potassium hexachloromolybdate(IV) (K2MoCl6) (I4/mmm, No. 139) by r²SCAN+U → mass density 2.64 g/cm³, energy above the convex hull of competing phases -42 meV per atom
Zn3Ni3Co2Se8 (P-4, No. 81) by r2SCAN meta-GGA → E_form -0.4 eV atom⁻¹
CaLaNiN2 (Cmcm), no spin by r2SCAN meta-GGA → theoretical band gap 0.0 eV
WCl4 (Fdd2) by r2SCAN meta-GGA → mass density 4.39 g/cm³, energy above the convex hull of competing phases 100 meV per atom, cohesive energy 3.58 eV atom⁻¹ [measured: WCl4 (C2/m): density = 4.62 g/cm³ (288 to 298 K), cohesive energy = 3.76 eV per atom (heats of formation)]
orthorhombic La2CoO4 (Cmce), double counting: following, kelvin: 600 by PBEsol+DMFT at 600 K, paramagnetic → DMFT band gap in the paramagnetic phase 1.6 eV, max. long-lived local moment mz (DMFT, PM phase) 2.8 μ_B, largest equal-time local moment ⟨m_z²⟩^(1/2) from dynamical mean-field theory (DMFT) 2.86 μ_B
YIrPtGa2 (P4/nmm) by GGA-PBE → net magnetization 0.0 μB per atom
Co2Be7Si2 (P3m1, No. 156) by r2SCAN meta-GGA → volume 9 Å³/atom
orthorhombic PrMnO3 by r²SCAN+U → E_form -2.9 eV atom⁻¹